DFT results

r²SCAN on HSE06 geometries gives the Li–vacancy complex (LiAl–VN) in wurtzite aluminum nitride (charge -2, spin 1/2, about Cs symmetry, nucleus: Al with 4 N at 1.86 to 1.91 Å, 5.86 Å from the atom with the most spin, mean of 2 alike) an e²qQ/h of ²⁷Al of -3.27 MHz and a spin-up minus spin-down electron count in the atom's Voronoi cell of 0.009 electrons.

DFT-HSE06 predicts that an Os-for-Al substitution (OsAl) in sapphire (alumina) (charge 0, spin 1/2, about C3 symmetry, nucleus: Al with 6 O at 1.85 to 1.97 Å, 2.81 Å from the atom with the most spin, mean of 3 alike) has an e²qQ/h of ²⁷Al of -1.79 MHz, a quadrupolar asymmetry parameter η_Q of 0.42 and a spin-up minus spin-down electron count in the atom's Voronoi cell of 0.001 electrons.